compound & system & theory & remark & energy relative to the polar Pca21 phase [meV per formula unit] \\
\hline
Ca,Ta co-doped antipolar orthorhombic Pbca Hf₀.₅Zr₀.₅O₂ with 6.25% Ca and 12.5% Ta on the cation sites & stress-free, one quasi-random Hf13Zr13Ta4Ca2O64 cell & r2SCAN meta-GGA & not checked against measurements & -10.7 \\
Y/W co-doped orthorhombic Pbcn Hf₀.₅Zr₀.₅O₂ with 6.25% Y and 3.12% W on the cation sites & stress-free, one quasi-random Zr15Hf14Y2WO64 cell & r2SCAN+rVV10 & not checked against measurements & 82.2 \\
Zn/W co-doped orthorhombic Pbcn Hf₀.₅Zr₀.₅O₂ with 3.12% Zn and 3.12% W on the cation sites & stress-free, one quasi-random Hf15Zr15ZnWO64 cell & HSE06 on r2SCAN+rVV10 geometries & not checked against measurements & 2.5 \\
(Sr, W) co-doped monoclinic Hf₀.₅Zr₀.₅O₂ (P21/c) with 3.12% Sr and 3.12% W on the cation sites & stress-free, one quasi-random Hf15Zr15SrWO64 cell & DFT-LDA & not checked against measurements & -35.5 \\
(Ca, Ta) co-doped monoclinic Hf₀.₅Zr₀.₅O₂ (P21/c) with 3.12% Ca and 6.25% Ta on the cation sites & stress-free, one quasi-random Zr15Hf14Ta2CaO64 cell & DFT-LDA & not checked against measurements & -41.9 \\
tetragonal P42/nmc HfO₂:Y (12.5% of cation sites) with compensating vacancies on 3.12% of O sites, the dopants clustered on adjacent sites & stress-free, Hf28Y4O62 cell & r2SCAN+rVV10 & this method missed its lab check & -3.3 \\
Mg,Nb co-doped antipolar orthorhombic Pbca Hf₀.₅Zr₀.₅O₂ with 6.25% Mg and 12.5% Nb on the cation sites & stress-free, one quasi-random Hf13Zr13Nb4Mg2O64 cell & r2SCAN+rVV10 & not checked against measurements & -11.3 \\
Hf₀.₂₅Zr₀.₇₅O₂ + 3.12 at.% Ti (cation basis), orthorhombic Pbca, antipolar & stress-free, one quasi-random Zr24Hf7TiO64 cell & r2SCAN+rVV10 & not checked against measurements & -13.7 \\